DFT results

H$_2$Hf$_2$Pt (space group I4/mmm); r2SCAN; net spin moment 0.00 μ_B/atom
Hg$_2$Pr (space group P6/mmm); r2SCAN (remark: 4f moments left out); net spin moment 0.08 μ_B/atom
Al$_2$Ir$_3$Mg$_2$ (space group I4/mmm); r2SCAN; net spin moment 0.00 μ_B/atom
B$_2$TcTi$_2$ (space group Immm); r2SCAN; net spin moment 0.00 μ_B/atom
As$_2$SrZn$_2$ (space group P$\bar{3}$m1); r2SCAN+rVV10; net spin moment 0.00 μ_B/atom
I$_3$KSc (space group P6$_3$/mmc); r2SCAN+rVV10; net spin moment 0.00 μ_B/atom
RbClF2 (space group R-3m); r2SCAN+rVV10; net spin moment 0.00 μ_B/atom
Sc2Zr5Ir3 (space group P4/mbm); r2SCAN; net spin moment 0.00 μ_B/atom